Crystal & Case & Method & Remark & Result \\
\hline
In$_2$O$_3$ with an amorphous structure & O atom (bonded to 4 In; 3.67 Å from the defect) at interstitial H (charge -1; as a hydroxyl; nearest metals In at 2.7 Å, In at 2.9 Å, In at 2.9 Å, In at 3.0 Å and In at 3.2 Å) & r²SCAN & not checked against measurements; a learned potential made the glass; the structure isn't a minimum in HSE06; it may ionize in a larger cell; metals trap two of the electrons, and in HSE06 such forms are almost never as stable as charge +1; includes a lasting rearrangement of the glass; without the cell's charged background, about 0.2 eV higher per unit of positive charge; with the core hole its sign may differ & ΔE$_B$(O 1s, initial state) with respect to the pristine-film O average 0.24 eV; O 1s binding energy shift in the initial-state approximation, relative to the same atom without the defect 0.26 eV \\
In-Ga-Zn oxide (amorphous, 3:1:1 metal atomic ratio) & O atom (neighbours Ga at 1.85 Å (which has 4 O), In at 2.09 Å (6 O), In at 2.10 Å (6 O)), defect-free, quenched sample 1 & r²SCAN & not checked against measurements; a learned potential made the glass & ΔE$_B$(O 1s, initial state) with respect to the pristine-film O average -0.49 eV \\
amorphous InGaZnO4 of low density (5.53 g/cm³) & O atom (bonded to 1 In and 2 Ga; 3.79 Å from the defect) at interstitial H (charge -1; as a hydroxyl; nearest metals Ga at 2.4 Å, Zn at 2.5 Å, In at 3.1 Å, Ga at 3.4 Å and Zn at 3.6 Å) & r²SCAN & not checked against measurements; a learned potential made the glass; metals trap two of the electrons, and in HSE06 such forms are almost never as stable as charge +1; includes a lasting rearrangement of the glass; without the cell's charged background, about 0.2 eV higher per unit of positive charge; with the core hole its sign may differ & ΔE$_B$(O 1s, initial state) with respect to the pristine-film O average 0.08 eV; O 1s binding energy shift in the initial-state approximation, relative to the same atom without the defect 0.01 eV \\
amorphous oxide of Ga and Zn in the atomic ratio 1:5 & O atom (bonded to 1 Ga and 2 Zn; 3.26 Å from the defect) at an O vacancy (charge 0; the missing O was bonded to 4 Zn; nearest metals Zn at 1.4 Å, Zn at 1.9 Å, Zn at 1.9 Å, Ga at 3.3 Å and Zn at 3.5 Å) & r²SCAN & not checked against measurements; a learned potential made the glass; with the core hole its sign may differ & ΔE$_B$(O 1s, initial state) with respect to the pristine-film O average -0.25 eV; O 1s binding energy shift in the initial-state approximation, relative to the same atom without the defect -0.21 eV \\
In-Ga-Zn oxide (amorphous, 1:3:2 metal atomic ratio) & O atom (bonded to 2 In and 2 Ga; 3.36 Å from the defect) at interstitial H (charge -1; as H on metal; nearest metals Ga at 1.5 Å, Zn at 2.6 Å, Ga at 3.0 Å, Ga at 3.0 Å and Ga at 3.1 Å) & r²SCAN & not checked against measurements; a learned potential made the glass; usually not the lowest form at this charge; without the cell's charged background, about 0.2 eV higher per unit of positive charge; with the core hole its sign may differ & ΔE$_B$(O 1s, initial state) with respect to the pristine-film O average 0.02 eV; O 1s binding energy shift in the initial-state approximation, relative to the same atom without the defect -0.38 eV \\
amorphous oxide of In and Zn in the atomic ratio 1:3 & O atom (bonded to 2 In and 2 Zn; 3.08 Å from the defect) at an O vacancy (charge +2; the missing O was bonded to 2 In and 2 Zn; nearest metals Zn at 1.8 Å, Zn at 2.4 Å, In at 2.6 Å, Zn at 2.6 Å and In at 2.7 Å) & r²SCAN & not checked against measurements; a learned potential made the glass; without the cell's charged background, about 0.2 eV higher per unit of positive charge; with the core hole its sign may differ & ΔE$_B$(O 1s, initial state) with respect to the pristine-film O average -0.23 eV; O 1s binding energy shift in the initial-state approximation, relative to the same atom without the defect 0.07 eV \\
In-Ga-Zn oxide (amorphous, 2:1:3 metal atomic ratio) & O atom (of a hydroxyl; neighbours Zn at 2.01 Å (which has 4 O), Zn at 2.02 Å (4 O), Zn at 2.04 Å (4 O); H at 0.979 Å; 0.98 Å from the defect) at interstitial H (charge +1; as a hydroxyl; nearest metals Zn at 2.5 Å, Zn at 2.5 Å, In at 2.7 Å, Zn at 2.7 Å and In at 3.0 Å) & r²SCAN & not checked against measurements; a learned potential made the glass; without the cell's charged background, about 0.2 eV higher per unit of positive charge; with the core hole its sign may differ & ΔE$_B$(O 1s, initial state) with respect to the pristine-film O average 1.46 eV; O 1s binding energy shift in the initial-state approximation, relative to the same atom without the defect 1.61 eV \\
In-Ga-Zn oxide (amorphous, 2:1:1 metal atomic ratio) & O atom (bonded to 1 In, 1 Ga and 2 Zn; 2.85 Å from the defect) at an O vacancy holding two H (charge +2; as one H on metal and a hydroxyl; the missing O was bonded to 2 In and 2 Zn; nearest metals Zn at 1.9 Å, In at 2.2 Å, In at 2.2 Å, Zn at 2.6 Å and Zn at 3.5 Å) & r²SCAN & not checked against measurements; a learned potential made the glass; without the cell's charged background, about 0.2 eV higher per unit of positive charge; with the core hole its sign may differ & ΔE$_B$(O 1s, initial state) with respect to the pristine-film O average 0.63 eV; O 1s binding energy shift in the initial-state approximation, relative to the same atom without the defect 0.20 eV \\
amorphous oxide of Ga and Zn in the atomic ratio 5:1 & O atom (bonded to 2 Ga and 1 Zn; 3.22 Å from the defect) at an O vacancy (charge 0; the missing O was bonded to 3 Ga; nearest metals Ga at 1.5 Å, Ga at 1.9 Å, Ga at 2.5 Å, Ga at 3.1 Å and Ga at 3.5 Å) & r²SCAN & not checked against measurements; a learned potential made the glass; with the core hole its sign may differ & ΔE$_B$(O 1s, initial state) with respect to the pristine-film O average -0.51 eV; O 1s binding energy shift in the initial-state approximation, relative to the same atom without the defect -0.30 eV \\
amorphous oxide of In and Ga in the atomic ratio 3:1 & O atom (bonded to 4 In; 3.49 Å from the defect) at interstitial H (charge +1; as a hydroxyl; nearest metals Ga at 2.4 Å, In at 2.5 Å, Ga at 2.5 Å, In at 2.5 Å and In at 2.6 Å) & r²SCAN & not checked against measurements; a learned potential made the glass; the structure isn't a minimum in HSE06; without the cell's charged background, about 0.2 eV higher per unit of positive charge; with the core hole its sign may differ & ΔE$_B$(O 1s, initial state) with respect to the pristine-film O average 0.05 eV; O 1s binding energy shift in the initial-state approximation, relative to the same atom without the defect 0.07 eV \\
amorphous In-Ga-Zn oxide (In:Ga:Zn = 3:2:1) & O atom (bonded to 2 In and 1 Ga; 3.26 Å from the defect) at an O vacancy holding one H (charge +1; as H on metal; the missing O was bonded to 3 In and 1 Ga; nearest metals In at 1.9 Å, In at 2.2 Å, In at 2.6 Å, Ga at 2.7 Å and In at 3.8 Å) & r²SCAN & not checked against measurements; a learned potential made the glass; without the cell's charged background, about 0.2 eV higher per unit of positive charge; with the core hole its sign may differ & ΔE$_B$(O 1s, initial state) with respect to the pristine-film O average 0.45 eV; O 1s binding energy shift in the initial-state approximation, relative to the same atom without the defect 0.00 eV \\
amorphous oxide of Ga and Zn in the atomic ratio 1:2 & O atom (neighbours Zn at 1.87 Å (which has 4 O), Zn at 1.88 Å (4 O), Zn at 1.93 Å (4 O); 2.84 Å from the defect) at an O vacancy holding one H (charge -1; as H on metal; the missing O was bonded to 4 Zn; nearest metals Zn at 1.6 Å, Zn at 1.8 Å, Zn at 1.9 Å, Zn at 2.1 Å and Zn at 2.9 Å) & r²SCAN & not checked against measurements; a learned potential made the glass; it may ionize in a larger cell; metals trap two of the electrons, and in HSE06 such forms are almost never as stable as charge +1; without the cell's charged background, about 0.2 eV higher per unit of positive charge; with the core hole its sign may differ & ΔE$_B$(O 1s, initial state) with respect to the pristine-film O average -0.78 eV; O 1s binding energy shift in the initial-state approximation, relative to the same atom without the defect -0.95 eV \\
amorphous In-Ga-Zn oxide (In:Ga:Zn = 2:3:1) & O atom (bonded to 2 In, 1 Ga and 1 Zn; 3.47 Å from the defect) at interstitial H (charge +1; as a hydroxyl; nearest metals Ga at 2.6 Å, In at 2.6 Å, Ga at 2.7 Å, In at 2.8 Å and In at 3.0 Å) & r²SCAN & not checked against measurements; a learned potential made the glass; without the cell's charged background, about 0.2 eV higher per unit of positive charge; with the core hole its sign may differ & ΔE$_B$(O 1s, initial state) with respect to the pristine-film O average 0.34 eV; O 1s binding energy shift in the initial-state approximation, relative to the same atom without the defect 0.30 eV \\
Ga$_2$O$_3$ with an amorphous structure & O atom (bonded to 3 Ga; 2.70 Å from the defect) at an O vacancy holding one H (charge +1; as H on metal; the missing O was bonded to 3 Ga; nearest metals Ga at 1.7 Å, Ga at 1.9 Å, Ga at 2.1 Å, Ga at 3.3 Å and Ga at 3.4 Å) & r²SCAN & not checked against measurements; a learned potential made the glass; without the cell's charged background, about 0.2 eV higher per unit of positive charge; with the core hole its sign may differ & ΔE$_B$(O 1s, initial state) with respect to the pristine-film O average 0.18 eV; O 1s binding energy shift in the initial-state approximation, relative to the same atom without the defect -0.26 eV \\
amorphous In-Ga-Zn oxide (In:Ga:Zn = 4:2:3) & O atom (bonded to 2 In and 2 Zn; 2.53 Å from the defect) at interstitial H (charge -1; as H on metal; nearest metals In at 1.8 Å, In at 2.1 Å, Zn at 2.5 Å, Ga at 2.5 Å and Zn at 3.2 Å) & r²SCAN & not checked against measurements; a learned potential made the glass; usually not the lowest form at this charge; without the cell's charged background, about 0.2 eV higher per unit of positive charge; with the core hole its sign may differ & ΔE$_B$(O 1s, initial state) with respect to the pristine-film O average -0.44 eV; O 1s binding energy shift in the initial-state approximation, relative to the same atom without the defect 0.09 eV \\
amorphous In-Zn oxide (In:Zn = 1:5) & O atom (neighbours Zn at 1.96 Å (which has 4 O), Zn at 2.00 Å (5 O), In at 2.16 Å (6 O), In at 2.18 Å (6 O)), defect-free, quenched sample 1 & r²SCAN & not checked against measurements; a learned potential made the glass & ΔE$_B$(O 1s, initial state) with respect to the pristine-film O average -0.23 eV \\
In-Ga-Zn oxide (amorphous, 4:1:1 metal atomic ratio) & O atom (bonded to 3 In and 1 Ga; to 2 In and 1 Ga without the defect; 3.00 Å from the defect) at an O vacancy holding two H (charge +2; as one H on metal and a hydroxyl; the missing O was bonded to 4 In; nearest metals In at 2.1 Å, In at 2.2 Å, In at 2.3 Å, In at 2.7 Å and In at 3.6 Å) & r²SCAN & not checked against measurements; a learned potential made the glass; includes a lasting rearrangement of the glass; without the cell's charged background, about 0.2 eV higher per unit of positive charge; with the core hole its sign may differ & ΔE$_B$(O 1s, initial state) with respect to the pristine-film O average 0.37 eV; O 1s binding energy shift in the initial-state approximation, relative to the same atom without the defect 0.21 eV \\
In-Ga-Zn oxide (amorphous, 1:2:1 metal atomic ratio) & O atom (bonded to 1 In and 2 Ga; 2.78 Å from the defect) at an O vacancy holding one H (charge -1; as H on metal; the missing O was bonded to 1 In, 2 Ga and 1 Zn; nearest metals Zn at 1.8 Å, In at 2.2 Å, Ga at 2.4 Å, Ga at 3.1 Å and Zn at 3.4 Å) & r²SCAN & not checked against measurements; a learned potential made the glass; it may ionize in a larger cell; metals trap two of the electrons, and in HSE06 such forms are almost never as stable as charge +1; without the cell's charged background, about 0.2 eV higher per unit of positive charge; with the core hole its sign may differ & ΔE$_B$(O 1s, initial state) with respect to the pristine-film O average -0.14 eV; O 1s binding energy shift in the initial-state approximation, relative to the same atom without the defect -0.33 eV \\
amorphous In-Ga-Zn oxide (In:Ga:Zn = 10:1:1) & O atom (bonded to 3 In; 2.90 Å from the defect) at an O vacancy holding one H (charge -1; as H on metal; the missing O was bonded to 3 In; nearest metals Ga at 1.6 Å, In at 2.1 Å, In at 2.1 Å, In at 2.2 Å and In at 3.9 Å) & r²SCAN & not checked against measurements; a learned potential made the glass; it may ionize in a larger cell; metals trap two of the electrons, and in HSE06 such forms are almost never as stable as charge +1; without the cell's charged background, about 0.2 eV higher per unit of positive charge; with the core hole its sign may differ & ΔE$_B$(O 1s, initial state) with respect to the pristine-film O average -0.01 eV; O 1s binding energy shift in the initial-state approximation, relative to the same atom without the defect 0.11 eV \\
amorphous oxide of In and Ga in the atomic ratio 1:2 & O atom (bonded to 2 In and 1 Ga; 3.83 Å from the defect) at interstitial H (charge -1; as H on metal; nearest metals Ga at 1.8 Å, In at 1.9 Å, In at 2.7 Å, Ga at 2.9 Å and Ga at 3.4 Å) & r²SCAN & not checked against measurements; a learned potential made the glass; usually not the lowest form at this charge; without the cell's charged background, about 0.2 eV higher per unit of positive charge; with the core hole its sign may differ & ΔE$_B$(O 1s, initial state) with respect to the pristine-film O average 0.09 eV; O 1s binding energy shift in the initial-state approximation, relative to the same atom without the defect -0.03 eV \\
In-Ga-Zn oxide (amorphous, 5:1:6 metal atomic ratio) & O atom (bonded to 1 In and 3 Zn; 3.13 Å from the defect) at interstitial H (charge -1; as a hydroxyl; nearest metals Zn at 2.4 Å, Ga at 2.5 Å, Zn at 2.6 Å, In at 2.8 Å and In at 3.0 Å) & r²SCAN & not checked against measurements; a learned potential made the glass; it may ionize in a larger cell; metals trap two of the electrons, and in HSE06 such forms are almost never as stable as charge +1; without the cell's charged background, about 0.2 eV higher per unit of positive charge; with the core hole its sign may differ & ΔE$_B$(O 1s, initial state) with respect to the pristine-film O average 0.23 eV; O 1s binding energy shift in the initial-state approximation, relative to the same atom without the defect -0.06 eV \\
In-Ga-Zn oxide (amorphous, 5:1:3 metal atomic ratio) & O atom (bonded to 2 In and 2 Zn; 2.96 Å from the defect) at an O vacancy (charge 0; the missing O was bonded to 1 Ga and 2 Zn; nearest metals Ga at 1.6 Å, Zn at 1.7 Å, Zn at 1.7 Å, Zn at 3.0 Å and Zn at 3.2 Å) & r²SCAN & not checked against measurements; a learned potential made the glass; with the core hole its sign may differ & ΔE$_B$(O 1s, initial state) with respect to the pristine-film O average 0.28 eV; O 1s binding energy shift in the initial-state approximation, relative to the same atom without the defect 0.03 eV \\